{"compound": "migration of the B atom deeper into Mo at its (111) surface", "system": "B coverage 1.9 × 10¹⁴ cm⁻², on-surface → subsurface (to 2.15 Å depth), lowest-energy site for each", "method": "rev-vdW-DF2 + harmonic transition-state theory", "remark": "not checked against measurements; a whole plane shifted sideways, so it may depend on the slab's size", "log10 of the rate coefficient in 1/s at 200 °C": -13.2, "log10 of the rate coefficient in 1/s at 300 °C": -8.9, "log10 of the rate coefficient in 1/s at 400 °C": -5.8}
{"compound": "migration of the F atom deeper into Nb at its (110) surface", "system": "1.6 F atoms/nm², from the lowest-energy site within 2.15 Å below the surface to the lowest-energy site at a depth of 2.15–4.3 Å", "method": "rev-vdW-DF2 + harmonic transition-state theory", "remark": "not checked against measurements; a lower minimum on the outer side makes the barrier from there higher; almost no barrier, so only a formal rate", "log10 of the rate coefficient in 1/s at 200 °C": 12.7, "log10 of the rate coefficient in 1/s at 300 °C": 12.7, "log10 of the rate coefficient in 1/s at 400 °C": 12.7}
{"compound": "migration of the O atom deeper into W at its (110) surface", "system": "initial state: most stable surface site, final state: most stable subsurface site down to 2.15 Å, moving atom: the most weakly adsorbed of 3 O per cell (5.3 nm⁻²), others remain adsorbed", "method": "rev-vdW-DF2 + harmonic transition-state theory", "remark": "not checked against measurements; the saddle leads to a state with another adatom moved", "log10 of the rate coefficient in 1/s at 200 °C": -30.9, "log10 of the rate coefficient in 1/s at 300 °C": -23.3, "log10 of the rate coefficient in 1/s at 400 °C": -17.9}
{"compound": "H diffusion into the Si/Ti-terminated TiSi(210) surface", "system": "axes b < c < a, the most weakly bound atom of an adsorbed layer of 10.3 H atoms/nm² (10 per cell), with the others left on the surface, from its most stable site up to 2.15 Å deep to that 2.15 to 4.3 Å deep, no tunneling", "method": "rev-vdW-DF2 + harmonic transition-state theory", "remark": "not checked against measurements; the saddle leads to a state with another adatom moved", "log10 of the rate coefficient in 1/s at 200 °C": 3.4, "log10 of the rate coefficient in 1/s at 300 °C": 5.2, "log10 of the rate coefficient in 1/s at 400 °C": 6.4}